DFT results

a free-standing (10-10) film of 8 cation layers cut from hexagonal (P-3m1) La2O3 (indexed on a 3.9 × 3.9 × 6.1 Å cell, bare) was studied in r2SCAN+rVV10 (remark: not checked against measurements), where its mean bond distance from O to its 2 nearest-neighbor cations at the surface where the vacuum level is lower equals 2.22 Å, its Bader charge averaged over O sites bound to 2 cations on the face of lower vacuum level equals -1.35 e, its mean bond distance from O to its 4 nearest-neighbor cations at the surface where the vacuum level is lower equals 2.47 Å and its Bader charge averaged over O sites bound to 4 cations on the face of lower vacuum level equals -1.39 e.

Within r2SCAN+rVV10, a Pbcn Hf0.5Zr0.5O2 (101) slab in vacuum (8 cation layers) (indexing cell: 4.9 × 5.7 × 5.2 Å, cation order: alternating Hf/Zr planes, H2O coverage: 3 per 41 Å² cell on each face) (remark: not checked against measurements) is found to have an avg. bond length of surface O (CN = 2) of 2.00 Å, a ⟨q_Bader⟩ of surface O_2c of -1.29 e, an avg. bond length of surface O (CN = 3) of 2.11 Å, a ⟨q_Bader⟩ of surface O_3c of -1.33 e, an average M–OH bond length for surface OH coordinated to 1 cation of 2.06 Å and a net Bader charge averaged over surface OH units each bonded to 1 metal ion of -0.69 e.